{"compound": "bare monoclinic HfO2(-111)", "system": "surface Hf atom (bonded to 6 O, and to Xe of the adsorbate; 1.2 Å below the adsorbate-free surface's top heavy atom) beside reacted XeF2 (split into Xe (on Hf) and 2 × F (on Hf)), coverage 0.76 per nm²", "method": "r2SCAN ΔSCF on r2SCAN+rVV10 geometries", "remark": "its lab check passed, but had no case like this; other products may be lower; less sure for a transition metal in a compound", "core-level Hf 4f7/2 binding-energy shift (relative to the substrate's own line) [eV]": 0.19, "initial-state part of the Hf 4f7/2 shift (relative to the substrate's own line) [eV]": 0.15, "final-state (screening) part of the Hf 4f7/2 shift (relative to the substrate's own line) [eV]": 0.04}